Al<sub>2</sub>BiGa<sub>5</sub>O<sub>12</sub> (space group R3) by DFT-PBE (remark: doubtful: the cell and its end members may not have kept one structure) -> excess enthalpy over a mechanical mixture of R3 Bi<sub>3</sub>AlO<sub>6</sub> and R3 Ga<sub>3</sub>AlO<sub>6</sub> 58.84 meV atom⁻¹